crystal  symmetry  system  theory  result
rhombohedral GaInAsSb  R3m  (11-20)-oriented surface, 4.3 Å film  LDA  mean nearest-neighbor separation 2.500 Å; extent of the slab's atomic coordinates along the surface normal 3.123 Å; smallest interatomic separation 2.382 Å
trigonal MgCdTe$_{2}$  P3m1  (11-20)-oriented surface, 7.0 Å film  HSE06@PBE  ionization energy 6.09 eV